DFT results

1. Sr2As2O2S3 (C2/m): MACE-MPA-0 (machine-learned potential) softest optical mode frequency at q = 0 (negative if unstable) -153.7 cm-1
2. Li2RhGa (F-43m), +2.4% biaxial strain in the (001) plane: MACE-MPA-0 (machine-learned potential) softest optical mode frequency at q = 0 (negative if unstable) 156.9 cm-1
3. Mg2Hg3Zn2Te7 (R3m): SevenNet-0+D3(BJ) (machine-learned potential) softest optical mode frequency at q = 0 (negative if unstable) 12.65 cm-1
4. C29H23OP (Cc), at 2 GPa: PET-OMAD-S+D3(BJ) (machine-learned potential) softest optical mode frequency at q = 0 (negative if unstable) 39.07 cm-1
5. Nb4Mo (I4/m): PET-OMat-S (machine-learned potential) softest optical mode frequency at q = 0 (negative if unstable) 151.2 cm-1
6. Ti2SnN (P63/mmc): PET-MAD-S 1.6 (machine-learned potential) softest optical mode frequency at q = 0 (negative if unstable) 59.08 cm-1
7. FeZn12 (Im-3): DFT (PBEsol) softest optical mode frequency at q = 0 (negative if unstable) 71.37 cm-1
8. LiScNiSi (F-43m): B3LYP softest optical mode frequency at q = 0 (negative if unstable) 194.9 cm-1
9. C8H16N2O8S2 (P-1), at 6 GPa: SevenNet-0+D3(BJ) (machine-learned potential) softest optical mode frequency at q = 0 (negative if unstable) 56.24 cm-1
10. FeZn5Cd (Ama2): SevenNet-l3i5 (machine-learned potential) softest optical mode frequency at q = 0 (negative if unstable) 37.59 cm-1
11. Ta3W2Co (Cmmm): PET-OMat-S (machine-learned potential) softest optical mode frequency at q = 0 (negative if unstable) 96.82 cm-1
12. RePd5 (Cmmm): MACE-MPA-0 (machine-learned potential) softest optical mode frequency at q = 0 (negative if unstable) 82.21 cm-1